## trigonal Mg2CaSe3 (P-3m1, no. 164)
PET-OMat-S+D3(BJ) (machine-learned potential) results
formation enthalpy: -1.55 eV per atom